First-principles data

Crystal  Symmetry  Case  Theory  Magnetic moment [μB/atom]
tetragonal MnPt9Au2  P4/mmm, No. 123  -1.5% (100) biaxial strain  PBEsol  0.37